[DFT (r2SCAN)] Pt₄Ni₃Si in I4/mmm, tetragonal: volume magnetization μ_0M = 0.35 T, spin polarisation at the Fermi level = -65 %
[DFT (r2SCAN)] PuAg₃Li₂O₆ in C2/m, monoclinic: volume magnetization μ_0M = 0.076 T
[r²SCAN+rVV10] Na3CrV2Te6 in C2/m: volume magnetization μ_0M = 0.27 T, spin polarisation at the Fermi level = 73 %
[r²SCAN+U] V₄CsSe₈O₂₄Cl in I4, tetragonal: volume magnetization μ_0M = 0.079 T
[r²SCAN+rVV10] Ba2CdPuS5 in Cmc21: volume magnetization μ_0M = 0.20 T
[r²SCAN+rVV10] AuLa₆Te₂ in P6̄2m, hexagonal: volume magnetization μ_0M = 0.065 T, spin polarisation at the Fermi level = 5 %
[r²SCAN+U+rVV10] RbNiRhCl6 in P312: volume magnetization μ_0M = 0.097 T
[DFT (r2SCAN)] Pt₈CoMo₂ in C2/m, monoclinic: volume magnetization μ_0M = 0.16 T, spin polarisation at the Fermi level = -1 %
[DFT (r2SCAN)] AuPd₆Fe₅ in Immm, orthorhombic: volume magnetization μ_0M = 1.24 T, spin polarisation at the Fermi level = -54 %
[DFT (r2SCAN)] Zr₅YO₁₂ in P1, triclinic: volume magnetization μ_0M = 0.055 T
[DFT (r2SCAN)] RuCuLiF₆ in Pc, monoclinic: volume magnetization μ_0M = 0.23 T
[DFT (r2SCAN)] Fe₄VMg in F4̄3m, cubic: volume magnetization μ_0M = 1.01 T, spin polarisation at the Fermi level = -1 %
[DFT (r2SCAN)] V₂FeTe₄ in C2/m, monoclinic: volume magnetization μ_0M = 0.55 T, spin polarisation at the Fermi level = 22 %
[DFT (r2SCAN)] Ag₂Mg₅Sc₅ in C2/m, monoclinic: volume magnetization μ_0M = 0.068 T, spin polarisation at the Fermi level = 17 %
[DFT (r2SCAN)] Mn₄MgS₈ in R3̄m, rhombohedral: volume magnetization μ_0M = 0.19 T, spin polarisation at the Fermi level = -2 %
[DFT (r2SCAN)] Ni₉VMg₂ in P4/mmm, tetragonal: volume magnetization μ_0M = 0.20 T, spin polarisation at the Fermi level = -66 %